DFT results

[HSE06] O_N substitutional at an N dangling-bond site with two Si and one Ga neighbour, near a Si3N4/polar-face Al0.25Ga0.75N interface, 1.1 Å inside a-Si3N4, from interface 1, the metal face (0001) of Al0.25Ga0.75N against Si3N4 (remark: one site in one model; not checked against measurements): ΔE of passivation with O2 and N2 molecular references at EF = E_midgap(Al0.25Ga0.75N), negative = exothermic = -3.92 eV
[r2SCAN] an N dangling bond (backed by three Ga) with O in place of the N near the interface of SiO2 on the polar faces of GaN, 1.1 Å into the GaN from interface 2, the N face, (000-1), of GaN against SiO2 (remark: one site in one model; not checked against measurements): ΔE of passivation with O2 and N2 molecular references at EF = E_midgap(GaN), negative = exothermic = -4.29 eV